According to r2SCAN, an O atom (bonded to 3 In and 1 Zn; 2.37 Å from the defect) at interstitial H (charge +1; as a hydroxyl; nearest metals Ga at 2.4 Å, In at 2.5 Å, In at 2.7 Å, In at 2.9 Å and In at 3.0 Å) in am-InGaZnO4 (remark: not checked against measurements; a learned potential made the glass; without the cell's charged background, about 0.2 eV higher per unit of positive charge; with the core hole its sign may differ) has an initial-state O 1s core-level binding energy shift relative to the O average in the defect-free film of -0.17 eV and an O 1s binding energy shift in the initial-state approximation, relative to the same atom without the defect of 0.14 eV.